Calculated properties

When Pt3CTe in R-3 is calculated with r2SCAN+rVV10, the mean atomic volume is 16.9 Å³/atom.